First-principles data

In4PN3 in P-43m, neutral In vacancy, supercell of 32 atoms
functional: GGA-PBE
cell spin magnetic moment: 2.927 μB
highest spin magnetic moment among all atomic sites: 0.499 μB

ordered MoSe0.5Te1.5 in P3m1, neutral Se vacancy, supercell of 24 atoms
functional: rev-vdW-DF2
cell spin magnetic moment: 0.023 μB
highest spin magnetic moment among all atomic sites: 0.006 μB

ordered In0.4Ga0.2Al0.4P in Cm, neutral In vacancy (site 2 of 2), supercell of 30 atoms
functional: r²SCAN
cell spin magnetic moment: 0.987 μB
highest spin magnetic moment among all atomic sites: 0.138 μB

ordered In0.25Ga0.5Al0.25As in P-4m2, In-site Cd, 1-in-4 replacement
functional: DFT-LDA
remark: doubtful
cell spin magnetic moment: 0.004 μB
highest spin magnetic moment among all atomic sites: 0.000 μB